Simulation summary

isolated slab with 6 metal-atom layers built from bulk P21/c HfO2 in the (100) orientation, surface loading of 4 H2O for every 27 Å² of each face
functional: PBEsol on r2SCAN+rVV10 geometries
remark: not checked against measurements; some molecules are loosely bound and turn easily; sensitive to the arrangement of H
magnitude of the difference between its faces' vacuum levels: 0.01 eV

ligand redistribution NbCl5(g) + Si2H6(g) → NbHCl4(g) + SiH3SiH2Cl(g)
functional: ωB97X-D3(BJ)
Nb-H distance (new bond in the first product): 1.70 Å
Nb-H Mayer bond order (new bond in the first product): 0.95
Hirshfeld charge on the Nb in the first product: 0.70 e
Si-Cl distance (new bond in the second product): 2.06 Å
Si-Cl Mayer bond order (new bond in the second product): 1.11
Hirshfeld charge on the Si at the reaction site in the second product: 0.25 e

Cu2O(100) with 5.6 bridging OH per nm² (a model of copper's native oxide), reaction O-H* + HfCp2Cl2 → O-Hf(C5H5)2Cl* + HCl (HfCp2Cl2 = dichlorobis(cyclopentadienyl)hafnium), 1.43 nm² cell
functional: HSE06-D3(BJ)//r2SCAN+rVV10
remark: not checked against measurements
reaction energy (from the separated reactants to the adsorbed products): -0.77 eV
reaction energy (from the separated reactants to the separated products): -0.50 eV
reaction energy (from the separated reactants to the separated products, with the surface annealed): -0.70 eV
desorption energy of the gaseous product: 0.27 eV

amorphous SiO2 with 4.1 OH per nm², MoO2Cl2 adsorbed on a full inhibitor layer of trimethoxy(phenyl)silane (bound by SiPh(OMe)3 + H* → SiC8H11O2* + CH4O; 2.1 per nm²), less one molecule per cell,, 1.45 nm² cell
functional: transition-state theory on r2SCAN+rVV10
remark: not checked against measurements; one patch of a glass that a learned potential made; the reference layer relaxed to a lower form; the slab has a lower form; with estimated vibrations
Arrhenius activation energy of molecular desorption (400 °C): 0.94 eV
log10 of the prefactor of molecular desorption in s⁻¹ (400 °C): 17.7
log10 of the rate constant of molecular desorption in s⁻¹ (250 °C): 8.6
log10 of the rate constant of molecular desorption in s⁻¹ (400 °C): 10.6
log10 of the rate constant of molecular desorption in s⁻¹ (550 °C): 11.9